Computed values

Hg₂LaTl (Fm3̄m), Tl(La)⁰ center, supercell size: 32 atoms, reference: pure elements
functional: GGA-PBEsol
formation energy E_f: 1.77 eV

HgMg₂S₃ (010) (Fdd2), 18.2 Å thick film
functional: HSE12
remark: doubtful: it includes the strain energy of another functional's geometry
γ_surf: 0.43 J/m²

B₂Ca₃PdPt₆ (C2/m), Al(Pt) center, 1 out of 18
functional: HSE
D(E) averaged from about 0.4 eV below to about 0.4 eV above EF: 0.234 states/eV per atom

C₄Si₂TiW (112̄0) (P3m1), 6.3 Å thick film
functional: HSE12s
theoretical minimum direct band gap: 0.519 eV

MnFe2Co (P-6m2)
functional: MEAM (force field)
remark: without LO-TO splitting
ω_max(Γ): 293 cm⁻¹

CoCu (P3m1), Fe(Co) center (site 4 of 4), 6.25% Fe doping
functional: GGA-PBEsol
lattice constant a: 2.481 Å
lattice parameter c: 16.31 Å
doped-site bond distance d_avg, averaged over the 12 nearest neighbours: 2.470 Å
relative change in volume per atom: 0.118 %

Ir₃V (Pm3̄m), Pd(V) center, 1 out of 8
functional: HSE
D(E) averaged from about 0.4 eV below to about 0.4 eV above EF: 0.459 states/eV per atom

MnFe4 (Fmmm), (010) surface, 5.9 Å film
functional: AM05
remark: doubtful
D(E) averaged from about 0.2 eV below to about 0.2 eV above EF: 1.223 states/eV per atom
spin polarisation of the electronic states near the Fermi level: -10.15 %
largest local magnetic moment (spin contribution): 2.581 μ_B

SnGeS2Se2 (Cm)
functional: PBEsol+D3(BJ)
theoretical minimum direct band gap: 0.494 eV

Ba2Sr6Mg (Immm)
functional: OFR2
D(E) averaged from about 0.4 eV below to about 0.4 eV above EF: 1.294 states/eV per atom

In₂OSc₆ (Fm3̄m)
functional: HSE
D(E) averaged from about 0.2 eV below to about 0.2 eV above EF: 0.866 states/eV per atom

Ga7AlP8 (Pm), neutral Ga vacancy (site 1 of 5), 32-atom cell, from the pure elements
functional: HSE
remark: doubtful: it includes the strain energy of another functional's geometry
formation energy E_f: 5.13 eV

T′-phase CuLa₂O₄
functional: PBEsol+DMFT
largest local d moment surviving at long times in the paramagnet: 0.153 μ_B
maximum instantaneous local moment of a d shell: 0.728 μ_B

Si₂Ta₂W (P4/mbm), v(Ta)⁰ center, supercell size: 30 atoms, reference: pure elements
functional: GGA-PBEsol
formation energy E_f: 1.81 eV

MgO₃Zn₂ (P3̄m1), Mn(Zn) center (site 2 of 2), 1 out of 16
functional: r²SCAN+rVV10
M_tot per cell: 5 μ_B
largest local magnetic moment (spin contribution): 4.351 μ_B

GaRu₄Y₅ (110) (P4/mmm), 9.6 Å thick film
functional: r²SCAN
average nearest-neighbor distance: 2.857 Å
film thickness measured between the outermost atomic centers: 7.610 Å
shortest interatomic contact: 2.760 Å

LaSSeY (112̄0) (R3m), 12.1 Å thick film
functional: HSE
remark: doubtful: it includes the strain energy of another functional's geometry
γ_surf: 0.96 J/m²

FeNbS₅ (P2₁/m), free-standing 2D crystal, 1 monolayer
functional: r²SCAN+rVV10
total magnetic moment per atom: 0.23 μB/atom

SbTeTi (Immm)
functional: PET-MAD-S 1.6 (machine-learned potential)
lowest ω_opt(Γ) (< 0 if imaginary): 75.47 cm⁻¹

orthorhombic Co₂Si (110), 5.8 Å thick film
functional: HSE
theoretical band gap: 0.00 eV
experiment: bulk Co2Si (Pnma): band gap 0 eV (metallic, no gap)

CoHfNiSi₃ (R3m)
functional: MS0
D(E) averaged from about 0.4 eV below to about 0.4 eV above EF: 0.369 states/eV per atom

ordered In₀.₆Al₀.₄As (C2/m)
functional: GGA-PBEsol
mean atomic volume: 20.8 Å³/atom

HfMgPt₁₄ (P4/mmm), Hf(Pt)⁰ center (site 1 of 5), supercell size: 32 atoms, reference: pure elements
functional: r²SCAN
formation energy E_f: -4.17 eV

Mo₂Ta (P4/mmm)
functional: DFT-LDA
remark: doubtful: it includes the strain energy of another functional's geometry
E_form: -0.14 eV per atom